r2SCAN meta-GGA predicts that Li$_2$PbTiO$_4$ [Pmn2$_1$] has a field gradient Vzz (Ti) of 2.91 ×10²¹ V/m², a field gradient's asymmetry (Ti) of 0.08, a quadrupole coupling size (Ti) of 17.4 MHz and a highest NQR line (Ti) of 3.73 MHz.